First-principles data

Q: What does DD-RSH-CAM give for Rh at the Ga position (RhGa) in zinc-blende gallium antimonide (remark: an unsure finite-size correction; a lower state may be missing)?
A: The ZPL (e⁻ capture at q = 0) is 0.52 eV.

Q: What does r2SCAN with HSE06 band edges give for Fe at the Pb position (FePb) in PZO (space group Pbam) (Wyckoff site 4g, coordinated by 4 O atoms, average bond length 2.50 Å) (remark: this method missed its lab check on levels)?
A: The ZPL (e⁻ capture at q = +1) is 1.94 eV, the E_rel (e⁻ capture at q = +1) is 1.28 eV, the mean energy of the phonons coupled to electron capture by a center of charge +1 is 65 meV, the lower bound on the Huang–Rhys factor S for electron capture in charge state +1 is 19.7 and the classical activation energy for non-radiative electron capture by a centre of charge +1 is 0.08 eV.

Task: estimate the HSE06 result for Cr at the Y position (CrY) in rhombohedral yttrium oxyfluoride (remark: this method missed its lab check on levels).
Answer: zero-phonon line for hole capture in charge state -1 3.66 eV, Franck-Condon shift dFC for capture of a hole by a center of charge -1 1.99 eV, mean energy of the phonons coupled to hole capture by a centre of charge -1 51 meV, lower bound on the Huang–Rhys factor S for hole capture in charge state -1 38.7, classical nonradiative hole-trapping barrier (defect charge -1 before capture) 0.35 eV and luminescence band maximum for radiative capture of a hole by the defect with charge -1 1.67 eV

Task: estimate the DD-RSH-CAM result for Pd at the B position (PdB) in zinc-blende boron phosphide.
Answer: ZPL (e⁻ capture at q = +1) 1.18 eV, E_rel (e⁻ capture at q = +1) 0.13 eV, mean energy of the phonons coupled to electron capture by a center of charge +1 55 meV, lower bound on the Huang–Rhys factor S for electron capture in charge state +1 2.4, classical activation energy for non-radiative electron capture by a centre of charge +1 2.02 eV and photoluminescence peak energy for radiative recombination of a conduction-band electron with the defect in charge state +1 1.04 eV

Q: What does DD-RSH-CAM give for a B interstitial defect (B(i)) in GeAsSe (space group Pnna) (remark: a lower state may be missing; the guest may have taken a host atom's site; a charge may not be stable; this method missed its lab check on levels)?
A: The zero-phonon line for hole capture in charge state 0 is 1.38 eV and the Franck-Condon shift dFC for capture of a hole by a center of charge 0 is 0.89 eV.

Q: What does r2SCAN with HSE06 band edges give for interstitial P in MgZn3Se4 (space group P-43m) (an ordered alloy) (remark: a lower state may be missing)?
A: The zero-phonon line for hole capture in charge state 0 is 1.46 eV and the Franck-Condon shift dFC for capture of a hole by a center of charge 0 is 1.14 eV.

Task: estimate the r2SCAN with HSE06 band edges + a polaron self-interaction correction result for Sr on Y's site in YAG (Y3Al5O12) (space group Ia-3d) (remark: this method missed its lab check on levels).
Answer: ZPL (e⁻ capture at q = 0) 4.86 eV, E_rel (e⁻ capture at q = 0) 1.23 eV, mean energy of the phonons coupled to electron capture by a center of charge 0 67 meV, lower bound on the Huang–Rhys factor S for electron capture in charge state 0 18.3, classical activation energy for non-radiative electron capture by a centre of charge 0 2.69 eV and free-to-bound emission linewidth at 300 K (electron capture in charge state 0) 0.73 eV

Q: What does HSE06 give for K on Nb's site in B-Nb2O5 (space group C2/c)?
A: The ZPL (e⁻ capture at q = -1) is 2.14 eV, the E_rel (e⁻ capture at q = -1) is 1.32 eV, the mean energy of the phonons coupled to electron capture by a center of charge -1 is 86 meV, the lower bound on the Huang–Rhys factor S for electron capture in charge state -1 is 15.4 and the classical activation energy for non-radiative electron capture by a centre of charge -1 is 0.13 eV.